Within DFT (PBEsol), anatase TiO₂ co-doped with 1 Sr and 2 Ta on Ti sites per 16 formula units (lowest-energy config. found, stress σ = 0) (remark: the same calculation in r2SCAN+rVV10 missed its lab check; the rutile cell can't hold a distortion that may lower it; these methods wrongly put other TiO2 phases below rutile) is found to have a relative phase energy E − E(rutile) of -65.1 meV per formula unit. An H atom (of a hydroxyl; nearest O at 0.976 and 2.04 Å; its O has Zn at 1.94 Å (which has 4 O), In at 2.14 Å (5 O)) at interstitial H (charge -1; as a hydroxyl; nearest metals Zn at 2.3 Å, In at 2.5 Å, Ga at 2.8 Å, In at 3.0 Å and Zn at 3.2 Å) in non-crystalline In–Ga–Zn oxide with [In]:[Ga]:[Zn] = 5:1:6 was studied in r2SCAN meta-GGA (remark: such values missed their lab check, which had only other elements; a learned potential made the glass; it may ionize in a larger cell; metals trap two of the electrons, and in HSE06 such forms are almost never as stable as charge +1; includes a lasting rearrangement of the glass), where its ²H quadrupole coupling constant C_Q equals 0.264 MHz and its ηQ equals 0.08. The magnesium-magnesium pair (Mg_Al–Mg_Al) in θ-aluminum oxide (C2/m, monoclinic) (charge 0, spin 1, on the Al site with 6 O at a mean 1.93 Å and the Al site with 6 O at a mean 1.93 Å, about Ci symmetry, nucleus: O with 3 Al at 1.77 to 1.88 Å, 2.61 Å from the atom with the most spin, mean of 2 alike) was studied in PBEsol on HSE06 geometries, where its isotropic ¹⁷O hyperfine constant A_iso equals -3.50 MHz, its axial component of the ¹⁷O hyperfine tensor, (A∥ − A_iso)/2 equals -5.45 MHz, its ¹⁷O quadrupolar coupling constant CQ equals 3.03 MHz and its N↑ − N↓ in the atom's Voronoi cell equals 0.068 electrons. The reaction Cu* + TMEDA(g) → Cu(TMEDA)* (TMEDA = tetramethylethylenediamine) at a top Cu atom (originally bonded to 3 Br) on CuBr(110) (1.78 nm² supercell) was studied in RPBE//r2SCAN+rVV10 (remark: not checked against measurements; the whole slab distorted, so it may not be the real surface), where its reaction energy of the ligand's uptake equals 0.06 eV. Within HISS, Mn on B's site in BN (F-43m) (net spin 1 μB at charge +1 and 2 μB at charge 0, in a metastable form at charge 0) (remark: a lower electronic state was found; such values missed their lab check) is found to have a vertical emission energy for radiative electron capture at charge state +1 of 3.54 eV, an E_opt (vertical), electron photoionization to the conduction band from charge 0 of 4.90 eV, a vertical photoluminescence energy for hole capture at charge 0 of 1.75 eV and a vertical photoionization energy for hole emission from charge state +1 of 3.12 eV. gaseous PtOF (name: fluorooxoplatinum) was studied in binary-encounter-Bethe (BEB) theory on Hartree-Fock orbitals with an ωB97M-V threshold (remark: not checked against measurements; its ionization threshold is unsure; a ground state's spin is unsure), where its Maxwellian electron-impact ionization rate coefficient at Te = 2 eV equals 7.8e-17 m³/s and its Maxwellian electron-impact ionization rate coefficient at Te = 3 eV equals 8.4e-16 m³/s. Within r2SCAN+rVV10//rev-vdW-DF2, CO-precovered (3.6 nm⁻²), Si-terminated CoSi₂(111) with adsorbed SiH₂I (supercell area of 1.12 nm²) (remark: the same calculation in rev-vdW-DF2 missed its lab check on clean surfaces) is found to have a formation energy relative to SiH₄(g), HI(g) and H₂(g) of -1.64 eV and an E_ads − E_ads(clean surface), positive if weaker of 0.31 eV. The band of the rock of CH3 bonded to N (the 2nd highest in wavenumber of 4 such; one mode per cell) at the reacting site before the step O-H* + O-SiMe2(NMe2)* → (O)2SiMe2* + HNMe2 (earlier: SiMe2(NMe2)2 binds at O-H and loses NMe2 as HNMe2) on amorphous InGaZnO₄ slab bearing 6.9 OH per square nanometer of surface (1.2 nm² surface cell) was studied in r2SCAN+rVV10 (remark: such values missed their lab check in r2SCAN+rVV10; one small patch, and a learned potential made the glass), where its harmonic wavenumber equals 1178 1/cm and its ν̃_harm with H replaced by ²H equals 951 1/cm. The reaction AlMe3 → AlMe2* + Me* (dissociative adsorption) on bare Ag(111) surface (1.15 nm² supercell) was studied in transition-state theory on r2SCAN+rVV10 (remark: this method missed its lab check on barriers), where its log10 of the rate constant in s⁻¹ from the adsorbed state at 300 °C equals 5.9 and its log10 of the rate constant in s⁻¹ from the adsorbed state at 400 °C equals 7.0. An O atom (bonded to 1 Ga and 3 Zn; 2.69 Å from the defect) at interstitial H (charge +1; as a hydroxyl; nearest metals Ga at 2.4 Å, Ga at 2.4 Å, Zn at 2.5 Å, Zn at 2.6 Å and Zn at 2.9 Å) in amorphous Ga-Zn oxide (Ga:Zn = 1:1) was studied in HSE06 on r2SCAN geometries (remark: such values missed their lab check; a learned potential made the glass), where its oxygen-17 quadrupolar coupling C_Q equals 3.57 MHz. Within ωB97M-V/SMD//B3LYP-D4, the fourth intermediate in the aqueous cleavage of the Si-N bond of Si(NH2)3-NH2 (a cluster model of silicon nitride) by water (helped by H3PO4) (3 further explicit waters, etchant at 1 mol/L, associative path; at this point: adduct) is found to have a Si(central)–N(leaving) Wiberg index of 0.44, a charge of the central Si in Knizia's intrinsic atomic orbital scheme of 1.76 e, a net atomic charge of the leaving N from IAO population analysis of -0.76 e and a bond order (Wiberg) of the new Si–O linkage of 0.77. A Zn atom (neighbours O at 1.92, 2.01 and 2.14 Å; nearest metal Zn at 2.68 Å; 3.04 Å from the defect) with the most spin in its sphere at an O vacancy holding one H (charge 0; as H on metal; the missing O was bonded to 3 In; nearest metals In at 2.0 Å, In at 2.0 Å, In at 2.3 Å, Zn at 2.8 Å and Zn at 3.0 Å) in non-crystalline In–Ga–Zn oxide with [In]:[Ga]:[Zn] = 4:2:3 was studied in LAK on r2SCAN geometries (remark: not checked against measurements; a learned potential made the glass; it may ionize in a larger cell; the isotropic part lacks core polarization; this form is never the stable one in HSE06), where its a_iso(⁶⁷Zn) equals 549 MHz, its ⁶⁷Zn hyperfine principal value (smallest in magnitude) equals 537 MHz, its ⁶⁷Zn HFC tensor principal value of intermediate magnitude equals 539 MHz and its ⁶⁷Zn HFC tensor principal value of greatest magnitude equals 572 MHz.